DFT results

compound  symmetry  functional  shortest bond length from In to its first coordination sphere [angstrom]  distance from indium to the furthest atom in its first coordination sphere [angstrom]
Rb2TlInO4  P2/m  r2SCAN  2.228  2.251
InSbS4  P2/m  HSE06+D3  2.596  2.639
CsTlIn2I4  P2/m  r2SCAN  3.471  3.598